Computed values

When a substrate-free Hf$_{0.5}$Zr$_{0.5}$O$_2$ film with a thickness of 6 cation layers, cut parallel to the (001) plane of the polar Pca21 crystal (polar axis: c, cation order: alternating Hf/Zr planes, cell: 1×2 (53 Å²), adsorbates per cell: 3 OH⁻ (positive face) and 3 H⁺ (negative face)) is calculated with r2SCAN+rVV10 (remark: not checked against measurements; sensitive to the arrangement of H), the vacuum level at the polarization's positive face minus that at its negative face is 0.65 eV.

When a substrate-free ZrO$_2$ film with a thickness of 8 cation layers, cut parallel to the (011) plane of the polar Pca21 crystal (polar c axis, 1×2 supercell, 3 OH⁻ adsorbed on the positive surface and as many H⁺ on the negative surface per 76 Å² cell) is calculated with LDA on r2SCAN+rVV10 geometries (remark: not checked against measurements; it may have no barrier to the lower form; sensitive to the arrangement of H; only metastable), the vacuum level at the polarization's positive face minus that at its negative face is -0.08 eV.

We ran HSE06 on r2SCAN+rVV10 geometries on a substrate-free HfO$_2$ film with a thickness of 3 cation layers, cut parallel to the (001) plane of the polar Pca21 crystal (polar axis along c, clean surfaces) (remark: not checked against measurements; it may have no barrier to the lower form; only metastable) and found that its vacuum level at the polarization's positive face minus that at its negative face is -2.80 eV.